Relaxed structures from a DFT study of the reaction Si2Cl6* → 2 SiCl3* on Co/Si-terminated CoSi(100) precovered with 13.7 Si per nm²

They can include metastable forms and reference structures, such as a clean host or a free molecule. Learned potentials proposed many of the starting structures, and made any amorphous part.

A slab (Co48Si64), relaxed in rev-vdW-DF2 with the first 48 atoms held:
112
Lattice="12.4992 0 0 -3.1248 9.3744 0 0 0 30" pbc="T T F"
Co 0 2.219 6
Co 6.25 2.219 6
Co 3.125 5.344 6
Co 9.374 5.344 6
Co 0 8.469 6
Co 6.25 8.469 6
Si 0.983 0 6.055
Si 7.232 0 6.055
Si 4.107 3.125 6.055
Si 10.357 3.125 6.055
Si 0.983 6.25 6.055
Si 7.232 6.25 6.055
Si 4.687 0.58 6.874
Si 10.937 0.58 6.874
Co 2.468 1.562 6.929
Co 8.718 1.562 6.929
Si 1.562 3.704 6.874
Si 7.812 3.704 6.874
Co -0.657 4.687 6.929
Co 5.593 4.687 6.929
Si -1.562 6.829 6.874
Si 4.687 6.829 6.874
Co 2.468 7.812 6.929
Co 8.718 7.812 6.929
Co 4.687 2.468 8.21
Co 10.937 2.468 8.21
Co 1.562 5.593 8.21
Co 7.812 5.593 8.21
Co -1.562 8.718 8.21
Co 4.687 8.718 8.21
Si 0.58 1.562 8.264
Si 6.829 1.562 8.264
Si 3.704 4.687 8.264
Si 9.954 4.687 8.264
Si 0.58 7.812 8.264
Si 6.829 7.812 8.264
Co 5.344 0 9.139
Co 11.594 0 9.139
Si 3.125 0.983 9.084
Si 9.374 0.983 9.084
Co 2.219 3.125 9.139
Co 8.469 3.125 9.139
Si 0 4.107 9.084
Si 6.25 4.107 9.084
Co -0.906 6.25 9.139
Co 5.344 6.25 9.139
Si 3.125 7.232 9.084
Si 9.374 7.232 9.084
Co 0.013 2.221 10.409
Co 6.265 2.216 10.41
Co 3.124 5.334 10.432
Co 9.374 5.334 10.431
Co -0.006 8.461 10.429
Co 6.244 8.46 10.429
Si 0.983 0.015 10.509
Si 7.238 0.009 10.508
Si 4.119 3.121 10.468
Si 10.362 3.132 10.488
Si 0.979 6.243 10.485
Si 7.232 6.242 10.478
Si 4.695 0.582 11.265
Si 10.941 0.587 11.27
Si 1.559 3.689 11.299
Si 7.807 3.681 11.308
Co -0.652 4.702 11.347
Co 5.615 4.691 11.328
Si 4.682 6.84 11.297
Si -1.574 6.854 11.293
Co 2.489 7.804 11.306
Co 8.731 7.798 11.311
Co 2.452 1.576 11.362
Co 8.699 1.572 11.38
Co 4.719 2.463 12.587
Co 10.973 2.463 12.602
Co 1.533 5.511 12.647
Si 3.747 4.618 12.669
Co 7.8 5.502 12.659
Si 0.609 7.768 12.734
Si 6.836 7.761 12.739
Co 4.719 8.738 12.721
Co -1.534 8.769 12.72
Si 6.846 1.586 12.849
Si 9.991 4.643 12.759
Si 0.608 1.606 12.871
Co 2.223 9.281 13.446
Co 8.475 9.262 13.427
Si 3.236 0.92 13.457
Si 9.486 0.923 13.471
Co 5.28 6.25 13.535
Co -0.957 6.296 13.495
Si 9.338 7.132 13.458
Si 3.083 7.188 13.46
Si 6.178 4.021 13.585
Si -0.009 4.077 13.572
Co 2.289 3.103 13.683
Co 8.455 3.121 13.715
Si 2.78 5.239 14.826
Si 8.385 5.219 14.936
Si -0.843 7.904 15.141
Si 0.476 0.106 15.194
Si 5.436 7.811 15.222
Si 3.567 9.355 15.257
Si 7.38 9.266 15.512
Si 3.579 2.344 15.572
Si -1.831 5.737 15.623
Si 1.123 9.344 15.555
Si 9.657 2.159 15.651
Si 1.224 2.339 15.699
Si 7.335 2.272 15.657
Si -0.879 3.542 15.743
Si 6.092 5.539 15.679
Si 5.466 3.451 16.599
